Computed values

According to r2SCAN+rVV10, orthorhombic CsAgI<sub>2</sub> (space group Pcca) has a rigidity modulus of 5 GPa and an elastic modulus (E) of 13 GPa.

At the GGA-PBEsol level, HfZr2Pd2 (space group P4/nmm) shows a rigidity modulus of 56 GPa and an elastic modulus (E) of 148 GPa.

According to r²SCAN, tetragonal BaPt<sub>4</sub>CdB<sub>2</sub> (space group I-42m) has a rigidity modulus of 21 GPa and an elastic modulus (E) of 59 GPa.

According to GGA-PBEsol, monoclinic Pt<sub>6</sub>Al<sub>3</sub>Ge<sub>2</sub>Si (space group P2<sub>1</sub>) has a rigidity modulus of 53 GPa and an elastic modulus (E) of 143 GPa.

According to r²SCAN, tetragonal K<sub>2</sub>TiGeO<sub>5</sub> (space group P4/nmm) has a rigidity modulus of 41 GPa and an elastic modulus (E) of 105 GPa.

According to r²SCAN, trigonal Ti<sub>6</sub>GaC<sub>5</sub>Sb (space group P3m1) has a rigidity modulus of 127 GPa and an elastic modulus (E) of 308 GPa.

At the r²SCAN level, Be2Si2C3 (space group I-4m2) shows a rigidity modulus of 216 GPa and an elastic modulus (E) of 488 GPa.

According to r²SCAN, orthorhombic MgTi<sub>4</sub>N<sub>5</sub> (space group Immm) has a rigidity modulus of 201 GPa and an elastic modulus (E) of 483 GPa.

According to r²SCAN, YThBeAl2Si3 (space group P63mc) has a rigidity modulus of 62 GPa and an elastic modulus (E) of 152 GPa.

According to GGA-PBEsol, orthorhombic SrGeN<sub>2</sub> (space group P2<sub>1</sub>2<sub>1</sub>2<sub>1</sub>) has a rigidity modulus of 58 GPa and an elastic modulus (E) of 150 GPa.

At the r²SCAN level, Bi4RuNb11O36 (space group P-1) shows a rigidity modulus of 74 GPa and an elastic modulus (E) of 179 GPa.

At the r2SCAN+D4 level, orthorhombic SbSeBr (antimony selenobromide) (space group Pnma) shows a rigidity modulus of 9 GPa and an elastic modulus (E) of 23 GPa.

According to r²SCAN, monoclinic Cs<sub>8</sub>HfMo<sub>6</sub>O<sub>24</sub> (space group C2/m) has a rigidity modulus of 9 GPa and an elastic modulus (E) of 25 GPa.

At the GGA-PBEsol level, tetragonal MgPt<sub>2</sub>Al<sub>2</sub> (space group I4/mmm) shows a rigidity modulus of 49 GPa and an elastic modulus (E) of 130 GPa.

According to r2SCAN+rVV10, tetragonal Li<sub>4</sub>HgCd<sub>3</sub>S<sub>6</sub> (space group P4<sub>2</sub>cm) has a rigidity modulus of 20 GPa and an elastic modulus (E) of 52 GPa.

At the r²SCAN level, tetragonal V<sub>4</sub>WSi<sub>3</sub> (space group I4/mcm) shows a rigidity modulus of 138 GPa and an elastic modulus (E) of 342 GPa.

At the r²SCAN level, rhombohedral Sr<sub>4</sub>H<sub>2</sub>O<sub>3</sub> (space group R-3m) shows a rigidity modulus of 39 GPa and an elastic modulus (E) of 98 GPa.

According to r²SCAN, FeGaAlSe4 (space group I-4) has a rigidity modulus of 22 GPa and an elastic modulus (E) of 56 GPa.

At the r²SCAN level, monoclinic Na<sub>2</sub>B<sub>5</sub>C<sub>2</sub>N<sub>3</sub> (space group C2) shows a rigidity modulus of 75 GPa and an elastic modulus (E) of 184 GPa.

According to r2SCAN+rVV10, orthorhombic Ge<sub>2</sub>S<sub>3</sub> (space group Pnma) has a rigidity modulus of 18 GPa and an elastic modulus (E) of 46 GPa. In the lab, Ge2S3 (amorphous) shows a shear modulus of 10.46 GPa (glass, listed for glass transition range).

According to r²SCAN, monoclinic VBO<sub>4</sub> (space group P2<sub>1</sub>/c) has a rigidity modulus of 16 GPa and an elastic modulus (E) of 28 GPa.

At the r²SCAN level, orthorhombic Ti<sub>2</sub>Nb<sub>3</sub>Al<sub>2</sub>Si<sub>2</sub> (space group Pnma) shows a rigidity modulus of 89 GPa and an elastic modulus (E) of 225 GPa.

According to r²SCAN, tetragonal CdInGaGeN<sub>4</sub> (space group I-4) has a rigidity modulus of 77 GPa and an elastic modulus (E) of 200 GPa.

According to r²SCAN, orthorhombic Sc<sub>8</sub>Al (space group Cmcm) has a rigidity modulus of 35 GPa and an elastic modulus (E) of 87 GPa.

According to r2SCAN+rVV10, Rb3BiO (space group Cm) has a rigidity modulus of 7 GPa and an elastic modulus (E) of 19 GPa.

According to GGA-PBEsol, trigonal Ca<sub>5</sub>LaGe<sub>3</sub> (space group P3m1) has a rigidity modulus of 23 GPa and an elastic modulus (E) of 57 GPa.

At the r²SCAN level, Lu2Hf3Si4 (space group Pnma) shows a rigidity modulus of 77 GPa and an elastic modulus (E) of 193 GPa.

At the r²SCAN level, La7Ni16 (space group I-42m) shows a rigidity modulus of 28 GPa and an elastic modulus (E) of 76 GPa.

At the r²SCAN level, rhombohedral Ba<sub>2</sub>Ta<sub>15</sub>O<sub>32</sub> (space group R-3) shows a rigidity modulus of 79 GPa and an elastic modulus (E) of 201 GPa.

At the r²SCAN level, trigonal Sc<sub>3</sub>O (space group P-3m1) shows a rigidity modulus of 42 GPa and an elastic modulus (E) of 108 GPa.

According to r²SCAN, triclinic CsPt<sub>8</sub>Si<sub>8</sub> (space group P-1) has a rigidity modulus of 58 GPa and an elastic modulus (E) of 151 GPa.

At the r²SCAN level, tetragonal CaHo<sub>2</sub>MgSe<sub>4</sub> (space group I4/mmm) shows a rigidity modulus of 42 GPa and an elastic modulus (E) of 106 GPa.